Calculated properties

Compound  Space group  Case  Functional  Remark  Result
Ba2TaWO6  Fm-3m  -  r2SCAN+U  -  mean phonon frequency (Ba) 108 cm-1; mean phonon frequency (Ta) 187 cm-1; mean phonon frequency (W) 174 cm-1; mean phonon frequency (O) 408 cm-1
BiCa3Sb  #59  holes  HSE06 + SOC  -  Seebeck coefficient at 900 K (doping 1e+18 per cm³) 306 μV/K; Seebeck coefficient at 900 K (doping 1e+19 per cm³) 347 μV/K; Seebeck coefficient at 900 K (doping 1e+20 per cm³) 175 μV/K; Seebeck coefficient at 900 K (doping 1e+21 per cm³) 63 μV/K
LaPdSb  P63/mmc  -  r2SCAN+rVV10  -  percent change of axes for 1 percent of volume (a) 0.20; percent change of axes for 1 percent of volume (c) 0.60
AgCuCdSiS4  I-4  -  DFT-r2SCAN  -  thermal pressure at 300 K (a) 1.7 MPa/K; thermal pressure at 300 K (b) 1.7 MPa/K; thermal pressure at 300 K (c) 1.7 MPa/K
Sr5Nb5O17  Pnnm  -  DFT-r2SCAN  -  nearest neighbours (Nb–O) 1.83 Å; nearest neighbours (Sr–O) 2.46 Å
Rb2TiP2  Ibam  at 600 K  r2SCAN+rVV10  -  median speed (heat carriers along the worst direction) 1.4 km/s; median lifetime (heat carriers along the worst direction) 3.1 ps
Lu2O7Ru2  #227  -  PBEsol+U  without LO-TO splitting  highest zone-center phonon 731 cm⁻¹
AgAl5Te8  #111  temperature: 600 K  r2SCAN+rVV10  -  median speed (heat carriers along the worst direction) 1.1 km/s; median lifetime (heat carriers along the worst direction) 29 ps
Sr2ZnP2  Cmc21  -  r2SCAN+rVV10  -  rms displacement along one axis at 298 K (Sr) 0.099 Å; rms displacement along one axis at 298 K (Zn) 0.119 Å; rms displacement along one axis at 298 K (P) 0.093 Å
Ag2HgSnS4  I-42m  -  r2SCAN+rVV10  -  mean phonon frequency (Ag) 68 cm-1; mean phonon frequency (Hg) 53 cm-1; mean phonon frequency (Sn) 140 cm-1; mean phonon frequency (S) 244 cm-1
AlCuMg30O32  #123  -  DFT-r2SCAN  -  rms displacement along one axis at 298 K (Cu) 0.101 Å; rms displacement along one axis at 298 K (Mg) 0.063 Å; rms displacement along one axis at 298 K (Al) 0.060 Å; rms displacement along one axis at 298 K (O) 0.063 Å
CaS2Se2Y2  #10  -  r2SCAN+rVV10 and r2SCAN  -  mean longitudinal polar phonon 36 meV